Calculated properties

r²SCAN+rVV10 run on HgZn₂Te₃ [Imm2, no. 44] finished: net magnetization = 0.0 μ_B/atom
G0W0 with spin-orbit coupling run on MgGaO(BO₃) [Pnma, no. 62] finished: calculated bandgap = 6.5 eV
r²SCAN+rVV10 run on CsHg₃Bi(201) slab [Cmcm, no. 63] finished: electron work function = 3.4 eV
r²SCAN+rVV10 run on BaSnSb₂(110) slab [I4/mcm, no. 140] finished: surface energy = 0.6 J m-2
DFT-HSE06 run on Dy₃SbO₃ [C2/m, no. 12] (remark: 4f levels left out) finished: calculated direct gap Eg^dir = 1.46 eV
DFT-r2SCAN run on Cu₂CdSnTe₃S [Cm, no. 8] finished: V/N = 28 A^3/atom
DFT-r2SCAN run on HfIrSn [P6̄2m, no. 189] finished: shear modulus = 72 GPa, Young's modulus = 190 GPa
DFT-HSE06 run on Y₂O₂(O₂) [C2/m, no. 12] finished: calculated direct gap Eg^dir = 5.91 eV
Meep, on PBEsol run on LaHg₂Bi [P4/mmm, no. 123], gap: HSE06, wavelength: 248, period: 100, width: 30, height: 150 finished: WGP ER (λ = 248 nm) = 21.4 dB, pass-axis transmittance of the wire grid at 248 nm = 46 %
DFT-r2SCAN run on o-Fe₃B finished: calculated bandgap = 0.0 eV
DFT-HSE06 run on ordered SnTe₀.₂₅S₀.₇₅ [Pm, no. 6] finished: calculated bandgap = 0.8 eV
r²SCAN, from the optical spectrum run on LaMg₄Zn₂ [Cmmm, no. 65] finished: intraband plasma frequency = 4.97 eV